{"compound": "Si vacancy near the interface of SiO2 on the (0001) and (000-1) faces of 4H-SiC", "system": "6.4 Å into the 4H-SiC from interface 2, the C face, (000-1), of 4H-SiC against SiO2, at a site bonded to 4 C", "method": "HISS", "remark": "one site in one model; the same calculation in HSE06 missed its lab check", "effective correlation energy U (charge -2) [eV]": 0.33, "effective correlation energy U (charge -3) [eV]": 0.49}
{"compound": "O vacancy near the interface of orthorhombic Hf0.5Zr0.5O2(100) on amorphous SiO2", "system": "3.0 Å into the orthorhombic Hf0.5Zr0.5O2 from interface 2, at a site bonded to 2 Hf + 1 Zr", "method": "TASK", "remark": "one site in one model; not converged with the cell's size; the same calculation in HSE06 missed its lab check", "effective correlation energy U (charge +1) [eV]": 0.51}
{"compound": "an S vacancy near the interface of amorphous HfO2 on monolayer WS2", "system": "1.5 Å into the monolayer WS2 from interface 2, at a site bonded to 3 W", "method": "HISS", "remark": "one site in one model; the same calculation in HSE06 missed its lab check", "effective correlation energy U (charge -1) [eV]": 0.80}
{"compound": "near-interfacial H_i defect in the SiO2-on-Si(001) structure (model #2)", "system": "0.1 Å into the Si from interface 2, bonded to 2 Si at charge +1, bonded to 1 Si at charge -1", "method": "HISS", "remark": "one site in one model; includes a wider rearrangement of the stack; the same calculation in HSE06 missed its lab check", "effective correlation energy U (charge 0) [eV]": 0.44}
{"compound": "oxygen vacancy (V_O) close to the interface between amorphous HfO2 and amorphous InGaZnO4", "system": "6.3 Å into the amorphous InGaZnO4 from interface 1, at a site bonded to 2 Ga + 1 In", "method": "HSE", "remark": "one site in one model; a nearby site is lower; a lower state of another sort isn't counted; includes a wider rearrangement of the stack; not converged with the cell's size; a lower structure may be missing; this method missed its lab check", "effective correlation energy U (charge +1) [eV]": -1.61}
{"compound": "N_O in low-density a-InGaZnO4 (5.24 g/cm³)", "system": "at an O site originally bonded to Zn at 1.99 Å, Zn at 2.00 Å, In at 2.05 Å, In at 2.16 Å", "method": "HSE06 (relaxed in HSE06)", "remark": "a learned potential made the glass; not checked against measurements, and a related check on crystals missed; one site in one model", "effective correlation energy U [eV]": -0.21}
{"compound": "near-interface H interstitial at Al2SiO5 on GaN(0001)", "system": "5.1 Å into the GaN from interface 2, the N face, (000-1), of GaN against Al2SiO5, bonded to 1 Ga + 1 N at charge +1, bonded to 3 Ga at charge -1", "method": "HSE", "remark": "one site in one model; this method missed its lab check", "effective correlation energy U (charge 0) [eV]": -1.74}
{"compound": "an interstitial O2 molecule in amorphous Ga-Zn oxide (Ga:Zn = 1:2)", "system": "at a site beside a void where it rests at charge 0 as a triplet O2 molecule, with O bonded to no metal, and O bonded to no metal", "method": "HSE06 (relaxed in HSE06)", "remark": "a learned potential made the glass; not checked against measurements, and a related check on crystals missed; one site in one model", "effective correlation energy U [eV]": -0.13}
{"compound": "interstitial H near the interface of HfO2/SiO2 on Si(110)", "system": "2.7 Å into the amorphous SiO2 from interface 4, the lower (110) face of Si against SiO2, bonded to 1 O at charge +1, bonded to 1 H at charge -1", "method": "HSE", "remark": "one site in one model; the defect moves or rebonds away from this site; its depth differs with its charge; this method missed its lab check", "effective correlation energy U (charge 0) [eV]": -0.05}
{"compound": "an interstitial O2 molecule in amorphous In-Ga oxide (In:Ga = 1:5)", "system": "at a site beside a void where it rests at charge 0 as a triplet O2 molecule, with O bonded to no metal, and O bonded to Ga at 2.34 Å", "method": "DD-PBE0", "remark": "a learned potential made the glass; not checked against measurements, and a related check on crystals missed; one site in one model", "effective correlation energy U [eV]": 0.78}
{"compound": "a Si vacancy near the interface of pseudomorphic Si0.5Ge0.5 on Si(001)", "system": "2.0 Å into the Si from interface 1, at a site bonded to 4 Si", "method": "r²SCAN", "remark": "one site in one model; a nearby site is lower; a lower state of another sort isn't counted; the same calculation in HSE06 missed its lab check", "effective correlation energy U (charge +1) [eV]": 0.12, "effective correlation energy U (charge 0) [eV]": 0.38, "effective correlation energy U (charge -1) [eV]": -0.03}
{"compound": "peroxide defect (q = +2) formed by hole self-trapping in amorphous In-Ga oxide with In:Ga = 1:1", "system": "on atoms within a few Å of an O site at the top of the valence band, originally bonded to Ga at 1.85 Å, In at 2.02 Å, In at 2.22 Å", "method": "HSE", "remark": "a learned potential made the glass; not checked against measurements, and a related check on crystals missed; a single hole may be bound too weakly; one site in one model", "effective correlation energy U [eV]": -1.25}